Computed values

When a nanosheet of CuCl2 (+1.5% uniaxial strain in its plane, at right angles to a shortest lattice vector) is calculated with DFT (PBE) (remark: doubtful), the ionization potential is 6.60 eV.

When B3N2P (P-6m2, #187) is calculated with r2SCAN+rVV10, the average DOS within approximately ±0.4 eV of the Fermi level is 0.179 states/eV per atom.

We ran DFT-LDA on Ni4GeSi3 (R3) and found that its cell volume per atom is 11.2 Å³ per atom.

We ran SCAN on PbMg2SeTe2 (Imm2, #44) (+1% uniaxial strain along [010]) and found that its strain energy E_s is 0.221 meV atom⁻¹ and its axial stress under uniaxial loading (tensile positive) is 0.204 GPa.

We ran PBE+U on AgFeAlF6 (P42nm, #102) and found that its largest atomic spin magnetic moment is 3.800 μ_B.

When HfZr2TiS8 (P-4m2) is calculated with DFT (PBE), the cell volume per atom is 20.1 Å³ per atom.

When C (R-3m, #166) (+0.5% uniaxial strain along [1-100]) is calculated with GFN1-xTB (tight binding), the computed energy band gap is 0.00 eV. In experiments on unstrained C (diamond, Fd-3m), the band gap is 5.5 eV (300 K).

When In3GaAs3Bi (Amm2, #38) is calculated with MACE-MPA-0 (machine-learned potential), the ΔE_f is -0.12 eV per atom.

When Tl2MgZnH6 (Fm-3m) (+2.4% biaxial strain in the (110) plane) is calculated with DFT (PBE), the strain energy E_s is 4.264 meV atom⁻¹ and the direction-averaged in-plane stress σ_ip (positive for tension) is 2.120 GPa.

When In3AlAs4 (R3m, #160) (+1.5% biaxial strain in the (0001) plane, other dimensions held) is calculated with DFT (PBEsol), the strain energy E_s is 5.283 meV atom⁻¹ and the direction-averaged in-plane stress σ_ip (positive for tension) is 2.001 GPa.

When Sc2ZnGeO6 (P-6m2) (on the lattice of Sc2ZnSiO6) is calculated with rSCAN, the computed energy band gap is 0.00 eV.

When Fe2Co2Ni (R3m) is calculated with BLYP (remark: doubtful: it includes the strain energy of another functional's geometry), the ΔE_f is 0.04 eV per atom.